{"compound": "BaY2NiO5", "space_group": "Immm", "method": "DFT-r2SCAN", "ρ_calc [g cm⁻³]": 6.15, "formation energy with respect to competing phases [meV/atom]": 12, "E_coh [eV atom⁻¹]": 6.29}
{"compound": "Ta2AsO6F", "space_group": "Imma", "method": "DFT-r2SCAN", "ρ_calc [g cm⁻³]": 6.62, "formation energy with respect to competing phases [meV/atom]": 315, "E_coh [eV atom⁻¹]": 6.03}
{"compound": "OsGa3", "space_group": "P4_2/mnm", "method": "DFT-r2SCAN", "ρ_calc [g cm⁻³]": 9.30, "formation energy with respect to competing phases [meV/atom]": -144, "E_coh [eV atom⁻¹]": 4.45}
{"compound": "Sr4Pd5Zn3", "space_group": "P-6m2", "method": "DFT-r2SCAN", "ρ_calc [g cm⁻³]": 6.26, "formation energy with respect to competing phases [meV/atom]": 58, "E_coh [eV atom⁻¹]": 3.24, "density of states at the Fermi level [per eV per atom]": 0.43}
{"compound": "Na3Rh4Ga4", "space_group": "I-43m", "method": "DFT-r2SCAN", "ρ_calc [g cm⁻³]": 5.84, "formation energy with respect to competing phases [meV/atom]": 167, "E_coh [eV atom⁻¹]": 3.65, "density of states at the Fermi level [per eV per atom]": 0.43}
{"compound": "Ni4Zn3Si", "space_group": "Im-3m", "method": "DFT-r2SCAN", "ρ_calc [g cm⁻³]": 8.39, "E_coh [eV atom⁻¹]": 3.77, "density of states at the Fermi level [per eV per atom]": 0.544}
{"compound": "MgNi9O10", "space_group": "P-1", "method": "r2SCAN+U", "ρ_calc [g cm⁻³]": 6.46, "formation energy with respect to competing phases [meV/atom]": 2}
{"compound": "In3Se2S2", "space_group": "C2/m", "method": "DFT-r2SCAN", "ρ_calc [g cm⁻³]": 5.60, "formation energy with respect to competing phases [meV/atom]": 54, "density of states at the Fermi level [per eV per atom]": 0.17}